First-principles data

Ge7Si5 (Pm), neutral v_Si defect (site 4 of 5), in the germanium-rich limit, using a cell of 24 atoms by MS0 (remark: doubtful: it includes the strain energy of another functional's geometry) -> energy of formation 2.91 eV
Ti3Ru2 (P4/mmm), neutral Ti vacancy (site 4 of 4), 40-atom cell, Ru-rich by BEEF-vdW (remark: doubtful: it includes the strain energy of another functional's geometry) -> energy of formation 1.97 eV
Bi5S8 (F-43m), neutral v_S defect (4-fold site), in the bismuth-rich limit, using a cell of 26 atoms by SevenNet-l3i5 (machine-learned potential) -> energy of formation -0.34 eV
TaMoS2Se2 (P3m1), neutral Mo_i defect, 36-atom cell, μ_i = μ_i(pure element) by DFT (r2SCAN) (remark: doubtful: it includes the strain energy of another functional's geometry) -> energy of formation 2.87 eV
NpNi2Si2 (I4/mmm), neutral Si vacancy, 40-atom cell, from the pure elements by DFT (LDA) (remark: doubtful: it includes the strain energy of another functional's geometry) -> energy of formation 3.14 eV
La2RuPt3As4 (P-4m2), neutral v_As defect (site 2 of 3), 30-atom cell, μ_i = μ_i(pure element) by DFT (r2SCAN) -> energy of formation 0.71 eV
ZrFe10Si2 (C2/m), neutral N interstitial, 26-atom cell, from the pure elements by hybrid DFT (HSE06) (remark: doubtful: it includes the strain energy of another functional's geometry) -> energy of formation 0.99 eV
Cr3Ni5 (Cmmm), neutral v_Ni defect (site 1 of 3), in the nickel-rich limit, using a cell of 32 atoms by r²SCAN+rVV10 (remark: doubtful) -> energy of formation 3.13 eV